Calculated properties

[r²SCAN+rVV10] F/AlN(0001) at θ = 0.75 F per surface Al, surface F atom (bonded to Al; 0.1 Å below the adsorbate-free surface's top heavy atom; one of 2 alike) beside reacted HCl (split into Cl (on Al) and H (on F)), coverage 1.00 × 10¹⁴ cm⁻² (remark: the slab has an unscreened polarization field; other products may be lower): bond distance R(F–Al) = 1.66 Å